According to PET-MAD-S 1.6 (machine-learned potential), monoclinic Cs₂F₂GaH₄Li in C2/m, monoclinic ([001] axis strained uniaxially by +2%) has a strain energy Es of 0.962 meV per atom and a σ_uniaxial (tensile > 0) of 0.903 GPa.

According to PBE+D3(BJ), orthorhombic ordered MoS₁.₅Se₀.₅ in Pmm2, orthorhombic (+2.4% (010) biaxial strain) has a longest Mo–neighbour distance in the first coordination sphere of 2.539 Å and a strain component in the direction normal to (010) of -0.853 %.

At the LDA level, tetragonal O₂Zr (remark: doubtful) shows a hole effective mass mh* harmonically averaged over directions of 1.583 m_e.

According to PBE, orthorhombic GeHf₂O₈Si in Pmmm, orthorhombic has a crystal density of 7.498 g/cm^3, a mean distance to the closest neighbouring atom of 1.910 Å, a lattice parameter a of 3.024 Å, a unit-cell edge length b of 6.464 Å, a c-axis length of 6.635 Å and a mean distance between the hafnium site and the 6 closest atoms of 2.071 Å.

According to PET-MAD-S 1.6 (machine-learned potential), monoclinic AlGa₃N₇Sc₃ in Cm, monoclinic has a V/N of 10.1 Å3/atom.

According to PBEsol, tetragonal Ba₂O₆SnZr in P4/mmm, tetragonal has an average electron effective mass of 0.39 m_e.

According to PET-OMat-S (machine-learned potential), CrMoN2 in Pmm2 (+1% biaxial strain in the (001) plane) has a strain energy Es of 3.901 meV per atom and an average in-plane stress (tensile positive) of 6.765 GPa.

At the WC level, HfWAl in P-6m2 shows a total DOS at the Fermi energy of 0.407 states/eV per atom and a mean Fermi velocity ⟨vF⟩ of 6.199 10⁵ m/s.

At the r²SCAN level, SnSiO4 in P2 (remark: doubtful) shows a hole effective mass mh* harmonically averaged over directions of 5.545 m_e.

At the LDA level, rhombohedral ordered AlTe₀.₅Se₀.₅ in R3m, rhombohedral (remark: without LO-TO splitting) shows a top zone-centre optical mode of 454 1/cm.

At the PBE level, hexagonal Br₂ClTl₃ in P6̄m2, hexagonal shows an average electron effective mass of 0.29 m_e.

According to MACE-MPA-0 (machine-learned potential), hexagonal Bi₂Co₃Cr₃ in P6̄m2, hexagonal has a V/N of 15.2 Å3/atom.